DFT results

Calculations on Au1 Li1 Ni6 Pt4 [I4/mmm] (at the lattice parameters of Pt4Pd6LiAu) with PBEsol+DMFT yield a largest paramagnetic-state d-shell local moment at long times of 0.567 μB, a largest instantaneous d-shell magnetic moment of 1.076 μB and a mass enhancement m*/m of 2.359.